Simulation summary

substitutionally Mg-doped Σ5 (210)[001] symmetric tilt GB in fcc Cu, one Mg atom per 0.14 nm² of boundary, pulled along its normal at 0 K with the lateral lattice held, 30-site bicrystal 3.6 Å across at its narrowest with boundaries 12 Å apart, strain counted from the clean bicrystal's length, tension positive
functional: r2SCAN
remark: not fully relaxed
normal stress (at 21% strain): 8.8 GPa

perfect crystal of L12 Al3Sc, pulled normal to (210) at 0 K with the lateral lattice held and no shear, in its smallest cell, which allows no slip, tension positive
functional: PBEsol
normal stress (at 33.75% strain): 16.5 GPa
normal stress (at 34.5% strain): 16.5 GPa
normal stress (at 36% strain): 16.3 GPa
normal stress (at 39% strain): 15.8 GPa
normal stress (at 42% strain): 15.3 GPa

Pb on Al sites at the Σ9 (221)[1-10] STGB in fcc Al, one Pb atom per 0.48 nm² of boundary, pulled along its normal at 0 K with the lateral lattice held, 80-site bicrystal 5.6 Å across at its narrowest with boundaries 14 Å apart, strain counted from the clean bicrystal's length, tension positive
functional: PBEsol
normal stress (at 0% strain): -1.3 GPa
normal stress (at 3% strain): 1.6 GPa
normal stress (at 6% strain): 3.5 GPa
normal stress (at 9% strain): 5.3 GPa
normal stress (at 12% strain): 6.1 GPa

Th on Ir sites at the Σ9 (221)[1-10] STGB in fcc Ir, one Th atom per 0.45 nm² of boundary, pulled along its normal at 0 K with the lateral lattice held, 76-site bicrystal 5.4 Å across at its narrowest with boundaries 13 Å apart, strain counted from the clean bicrystal's length, tension positive
functional: r2SCAN
normal stress (at 0% strain): -9.0 GPa
normal stress (at 3% strain): 6.7 GPa
normal stress (at 6% strain): 16.7 GPa